Compound & Symmetry & Case & Functional & out-of-plane strain normal to (0001) [%] \\
\hline
HfZr2Ti2N5 & R-3m & -0.8% biaxial strain in the (0001) plane & PBEsol & 0.624 \\
GeSi13 & R3m & +1.2% biaxial strain in the (0001) plane & PBEsol & -0.528 \\
CIn2Te & R3m & biaxial ε_∥ = -2%, (0001) plane & PBE & 1.002 \\
S2Se2TaW & P3m1 & biaxial ε_∥ = -0.5%, (0001) plane & r2SCAN+D3(BJ) & 0.174 \\
1T-TiSe2 & P-3m1 & -2% biaxial strain in the (0001) plane & r2SCAN+D3(BJ) & 1.265 \\
Mg2SSe5Zn4 & P3m1 & biaxial ε_∥ = +0.8%, (0001) plane & PBE & -0.503 \\
NbS3SeW & P3m1 & biaxial ε_∥ = +1.5%, (0001) plane & rev-vdW-DF2 & -0.503 \\
Al3As2Sb & P3m1 & biaxial ε_∥ = -1.5%, (0001) plane & PBE & 0.754 \\
C5Ta2Ti2V & R-3m & biaxial ε_∥ = -0.75%, (0001) plane & r2SCAN & 0.442 \\
copper indium telluride & R3m & biaxial ε_∥ = -0.8%, (0001) plane & PBEsol & 0.541 \\
ordered SnS1.25Se0.75 & P3m1 & biaxial ε_∥ = -0.5%, (0001) plane & PBE+D3(BJ) & 0.403 \\
Cd2ClP & R3m & biaxial ε_∥ = +2.4%, (0001) plane & PBEsol & -1.985 \\
ordered GaP0.2As0.8 & R3m & biaxial ε_∥ = +0.5%, (0001) plane & PBEsol & -0.231 \\
Mg5Zn3O8 & R3m & -1.5% biaxial strain in the (0001) plane & PBEsol & 0.819 \\
CGeSn2 & R3m & biaxial ε_∥ = +2.25%, (0001) plane & LDA & -1.196 \\
CdZnSe2 & R3m & +3% biaxial strain in the (0001) plane & PBEsol & -2.244 \\